Calculated properties

Task: estimate the r²SCAN result for a Si dangling bond (three Si back-bonds) near the interface of SiO₂ on Si₀.₇₅Ge₀.₂₅(001) coherently strained to Si (0.8 Å into the Si0.75Ge0.25 from interface 2, total charge +1, reaction: Si-H → H in one of that atom's back bonds) (remark: one path at one site in one model; the same calculation in HSE06 missed its lab check).
Answer: energy of the transition state relative to the neutral passivated site alone and a hole at the valence edge of Si0.75Ge0.25 2.05 eV